{"formula": "ordered CdSe₀.₂₅S₀.₇₅", "sg": "Amm2", "xc": "r²SCAN", "volume [Å³/atom]": 26.3}
{"formula": "Si2GeSn", "sg": "Pmm2", "case": "neutral Sn-on-Si antisite (site 2 of 4), 32-atom cell, from the pure elements", "xc": "HSE", "remark": "doubtful: it includes the strain energy of another functional's geometry", "formation energy [eV]": 0.18}
{"formula": "Bi₂AsS₂", "sg": "C2/m", "xc": "HSE", "min. internuclear distance [angstrom]": 2.424}
{"formula": "BeCd₂SeTe₂", "sg": "Imm2", "xc": "HSE", "volume [Å³/atom]": 28.5}
{"formula": "Cs2NH5", "sg": "Cm", "xc": "r²SCAN", "bulk modulus K [GPa]": 9}
{"formula": "ordered Ta₁.₅Nb₀.₅Se₁.₅S₁.₅", "sg": "Pm", "xc": "r²SCAN", "heat of formation [eV atom⁻¹]": -1.04}
{"formula": "HfTe (112̄0)", "sg": "P6̄m2", "case": "9.2-Å-thick slab", "xc": "r²SCAN", "⟨dNN⟩ [angstrom]": 2.859, "geometric slab thickness excluding atomic radii [angstrom]": 8.279, "min. internuclear distance [angstrom]": 2.833}
{"formula": "TiZrTaSe₆", "case": "substitutional Co impurity at the Ti site (Co(Ti)) in a sheet, 1 out of 4", "xc": "r²SCAN", "cell length a [angstrom]": 6.276, "height difference Δz between the highest and lowest atoms [angstrom]": 3.166, "⟨d⟩ from the doped site to its 6 NNs [angstrom]": 2.465, "per-atom area change ΔA/A0 [%]": -0.224}
{"formula": "Bi2Al4O9", "sg": "Pbam", "case": "Cd substituting for Al (6-fold site), 1 in 8", "xc": "SevenNet-l3i5 (machine-learned potential)", "substitutional energy [eV]": 7.00}
{"formula": "Ta₂SnSe₄ (100)", "sg": "Imm2", "case": "8.5-Å-thick slab", "xc": "TM", "remark": "doubtful: it includes the strain energy of another functional's geometry", "E_surf [J m-2]": 1.02}
{"formula": "YPdGa2Al4", "sg": "P4/mmm", "xc": "GGA-PBEsol", "electronic density of states near the Fermi level (within about 0.4 eV) [states/eV per atom]": 0.237}
{"formula": "MgHfCu₄", "sg": "F4̄3m", "case": "substitutional Pd impurity at the Cu site (Pd(Cu)), 1 out of 16", "xc": "MS-B86bl", "remark": "doubtful: it includes the strain energy of another functional's geometry", "substitutional energy [eV]": -0.80}